Computed values

r2SCAN+U+rVV10 run on Tl3CuMn2Cl8 (space group P-3m1, trigonal) finished: Mn NQCC (absolute value) = 26.9 MHz, highest pure quadrupole resonance frequency of manganese = 8.07 MHz
r2SCAN run on ZrNbMo (space group I4mm) finished: Nb NQCC (absolute value) = 38.5 MHz, highest pure quadrupole resonance frequency of niobium = 6.42 MHz, electric field gradient (EFG) Vzz at molybdenum nuclei = 3.51 ×10²¹ V/m², molybdenum electric field gradient (EFG) asymmetry parameter = 0.00, Mo NQCC (absolute value) = 1.87 MHz, highest pure quadrupole resonance frequency of molybdenum = 0.561 MHz
r2SCAN run on HfPt2Zn2 (space group Fddd) finished: Zn NQCC (absolute value) = 19.3 MHz, highest pure quadrupole resonance frequency of zinc = 5.75 MHz
r2SCAN run on KCuPuS3 (space group Cmcm, orthorhombic) finished: Cu NQCC (absolute value) = 3.78 MHz, highest pure quadrupole resonance frequency of copper = 2.03 MHz
r2SCAN+rVV10 run on AgCd2AlTe4 (space group I-42m) finished: Al NQCC (absolute value) = 0.256 MHz, highest pure quadrupole resonance frequency of aluminum = 0.077 MHz, electric field gradient (EFG) Vzz at tellurium nuclei = 13.4 ×10²¹ V/m², tellurium electric field gradient (EFG) asymmetry parameter = 0.90
r2SCAN run on RbPd(SO4)2 (space group P-1, triclinic) finished: S NQCC (absolute value) = 7.35 MHz, highest pure quadrupole resonance frequency of sulfur = 4.15 MHz
r2SCAN+rVV10 run on La2InBi4 (space group P-4m2, tetragonal) finished: In NQCC (absolute value) = 52.6 MHz, highest pure quadrupole resonance frequency of indium = 8.77 MHz
r2SCAN run on ScNbB4 (space group Immm, orthorhombic) finished: Nb NQCC (absolute value) = 33.6 MHz, highest pure quadrupole resonance frequency of niobium = 5.53 MHz, electric field gradient (EFG) Vzz at boron nuclei = 0.32 ×10²¹ V/m², boron electric field gradient (EFG) asymmetry parameter = 0.70, B NQCC (absolute value) = 0.319 MHz, highest pure quadrupole resonance frequency of boron = 0.172 MHz
r2SCAN+rVV10 run on ordered In0.5Al0.5Cl2 (space group Pnma, orthorhombic) finished: Al NQCC (absolute value) = 1.16 MHz, highest pure quadrupole resonance frequency of aluminum = 0.348 MHz
r2SCAN run on In2Al (space group C2/c, monoclinic) finished: Al NQCC (absolute value) = 2.72 MHz, highest pure quadrupole resonance frequency of aluminum = 0.815 MHz
r2SCAN run on Rb2KRuOF5 (space group I4mm, tetragonal) finished: K NQCC (absolute value) = 0.576 MHz, highest pure quadrupole resonance frequency of potassium = 0.288 MHz, electric field gradient (EFG) Vzz at ruthenium nuclei = 6.26 ×10²¹ V/m², ruthenium electric field gradient (EFG) asymmetry parameter = 0.00, Ru NQCC (absolute value) = 69.6 MHz, highest pure quadrupole resonance frequency of ruthenium = 20.9 MHz
r2SCAN run on Sc2CuGa2 (space group P4/mbm, tetragonal) finished: Cu NQCC (absolute value) = 3.19 MHz, highest pure quadrupole resonance frequency of copper = 1.59 MHz, electric field gradient (EFG) Vzz at gallium nuclei = -7.39 ×10²¹ V/m², gallium electric field gradient (EFG) asymmetry parameter = 0.03, Ga NQCC (absolute value) = 30.6 MHz, highest pure quadrupole resonance frequency of gallium = 15.3 MHz
r2SCAN run on Mg2Ni (space group I4/mmm) finished: Ni NQCC (absolute value) = 5.26 MHz, highest pure quadrupole resonance frequency of nickel = 2.63 MHz
r2SCAN run on Ti4MoGa3 (space group I4/mmm, tetragonal) finished: Mo NQCC (absolute value) = 0.648 MHz, highest pure quadrupole resonance frequency of molybdenum = 0.194 MHz
r2SCAN+U+rVV10 run on CsSrCo2Br8 (space group P-1) finished: Sr NQCC (absolute value) = 11.1 MHz, highest pure quadrupole resonance frequency of strontium = 1.74 MHz, electric field gradient (EFG) Vzz at cobalt nuclei = -3.50 ×10²¹ V/m², cobalt electric field gradient (EFG) asymmetry parameter = 0.56, Co NQCC (absolute value) = 35.5 MHz, highest pure quadrupole resonance frequency of cobalt = 7.37 MHz
r2SCAN run on LiAgCu2O2 (space group Ibam, orthorhombic) finished: O NQCC (absolute value) = 0.567 MHz, highest pure quadrupole resonance frequency of oxygen = 0.164 MHz
r2SCAN+U+rVV10 run on GaVI4 (space group P2/m, monoclinic) finished: V NQCC (absolute value) = 0.542 MHz, highest pure quadrupole resonance frequency of vanadium = 0.115 MHz
r2SCAN+rVV10 run on ordered Hg0.5Cd0.5Te0.5S0.5 (space group R3m, rhombohedral) finished: S NQCC (absolute value) = 0.599 MHz, highest pure quadrupole resonance frequency of sulfur = 0.299 MHz
r2SCAN run on Co2Ni9Zn (space group P4/mmm) finished: Zn NQCC (absolute value) = 0.696 MHz, highest pure quadrupole resonance frequency of zinc = 0.209 MHz
r2SCAN run on GdLuS3 (space group Cmcm, orthorhombic) finished: Lu NQCC (absolute value) = 594 MHz, highest pure quadrupole resonance frequency of lutetium = 126 MHz
r2SCAN run on CaCuGa (space group Imm2, orthorhombic) finished: Ga NQCC (absolute value) = 6.69 MHz, highest pure quadrupole resonance frequency of gallium = 3.82 MHz
r2SCAN run on MgPd3B (space group P4/mbm, tetragonal) finished: B NQCC (absolute value) = 0.220 MHz, highest pure quadrupole resonance frequency of boron = 0.110 MHz
r2SCAN run on MgCu3Al2 (space group P4/mmm, tetragonal) finished: Al NQCC (absolute value) = 0.847 MHz, highest pure quadrupole resonance frequency of aluminum = 0.254 MHz
r2SCAN+U run on ZnFe2(AsO4)2(OH)2 (space group P21/c, monoclinic) finished: As NQCC (absolute value) = 15.5 MHz, highest pure quadrupole resonance frequency of arsenic = 7.79 MHz